Computed values

- Gd6BiO12 (space group R-3): r2SCAN rms displacement of Gd along c at 298 K 0.065 Å, √⟨u_⊥c²⟩ of Gd at 298 K 0.068 Å, rms displacement of Bi along c at 298 K 0.058 Å, √⟨u_⊥c²⟩ of Bi at 298 K 0.055 Å, rms displacement of O along c at 298 K 0.081 Å, √⟨u_⊥c²⟩ of O at 298 K 0.082 Å
- β-ZnP2 (space group No. 14): r2SCAN r.m.s. amplitude of vibration of zinc parallel to the a axis at 298 K 0.090 Å, b-axis RMS displacement of Zn at 298 K 0.093 Å, rms displacement of Zn along c at 298 K 0.091 Å, r.m.s. amplitude of vibration of phosphorus parallel to the a axis at 298 K 0.080 Å, b-axis RMS displacement of P at 298 K 0.081 Å, rms displacement of P along c at 298 K 0.080 Å
- La1 Na1 Se2 (space group No. 166): r2SCAN+rVV10 rms displacement of Na along c at 298 K 0.135 Å, √⟨u_⊥c²⟩ of Na at 298 K 0.153 Å, rms displacement of La along c at 298 K 0.116 Å, √⟨u_⊥c²⟩ of La at 298 K 0.087 Å, rms displacement of Se along c at 298 K 0.107 Å, √⟨u_⊥c²⟩ of Se at 298 K 0.100 Å
- ordered YAgSe0.5S1.5 (space group No. 8): r2SCAN r.m.s. amplitude of vibration of silver parallel to the a axis at 298 K 0.127 Å, b-axis RMS displacement of Ag at 298 K 0.126 Å, rms displacement of Ag along c at 298 K 0.190 Å, r.m.s. amplitude of vibration of yttrium parallel to the a axis at 298 K 0.094 Å, b-axis RMS displacement of Y at 298 K 0.096 Å, rms displacement of Y along c at 298 K 0.091 Å